DFT results

Within HSE06, cadmium diarsenide (Pna21) is found to have a theoretical band gap of 1.60 eV. Experiment gives CdAs2 (I4122) a band gap of 1.0 eV (approximate value, crystalline).

A (110) slab of Ba5Ga2Bi5 (C2/m) (13.4 Å film) was studied in PBEsol, where its theoretical band gap equals 0.00 eV.

TaFeTe2 (P3m1) was studied in LDA, where its theoretical band gap equals 0.00 eV.

The (0001) surface of Ta2W (P-3m1) (8.5 Å film) was studied in HSE06, where its theoretical band gap equals 0.00 eV.